Compound; System; Theory; Remark; log10(k/s⁻¹) from the adsorbed state at 25 °C; log10(k/s⁻¹) from the adsorbed state at 250 °C; log10(k/s⁻¹) from the adsorbed state at 600 °C
SiO2(0001) (α-quartz) with a surface hydroxyl density of 9.7 nm⁻² in the form of geminal silanols; etch step (*O)2Si(OH)2 + HF(g) + HF(g) → (*O)2SiF(OH) + HF(g) + H2O(g) (HF replacing OH, with a second HF as the proton's relay), 1.44 nm² surface cell; transition-state theory on r²SCAN+rVV10; "this method missed its lab check on barriers; the products lie above the transition state"; -0.8; 4.6; 7.4